tetragonal AlHg2AuSe4 (I-42m, No. 121) by DFT-PBEsol → atomic volume 26.4 Å3/atom
trigonal AlIn3Sc2N6 (P3m1, No. 156), +2.4% equibiaxial strain in (0001) by PET-MAD-S 1.6 (machine-learned potential) → E_strained − E_unstrained 18.41 meV atom⁻¹, avg. in-plane stress (+ = tension) 10.36 GPa